First-principles data

baddeleyite TiO2 by HSE => calculated energy band gap 3.72 eV [experiment: TiO2 (phase not stated): band gap 3.0 eV (298 K)]
Sr2MgS2I2 [#139] by r²SCAN => calculated energy band gap 2.73 eV
CaPb4Te2Se3 [#8] by GLLB-SC => calculated energy band gap 1.78 eV
ordered Mg1.5Zn4.5Al(010) slab [#71], 9.5 Å film by r²SCAN => calculated energy band gap 0.00 eV